DFT results

Within r2SCAN, Pt2PuSi2 (#129) is found to have a magnitude of the Pu spin magnetic moment with spin-orbit coupling of 4.69 μB.
CoHf4Ge (#97) was studied in r2SCAN, where its magnitude of the Co spin magnetic moment with spin-orbit coupling equals 1.26 μB.
AlCo3U2 (#194) was studied in r2SCAN, where its magnitude of the U spin magnetic moment with spin-orbit coupling equals 1.03 μB and its magnitude of the Co spin magnetic moment with spin-orbit coupling equals 0.36 μB.
Np2Pt2In (P4/mbm) was studied in r2SCAN, where its magnitude of the Np spin magnetic moment with spin-orbit coupling equals 3.34 μB.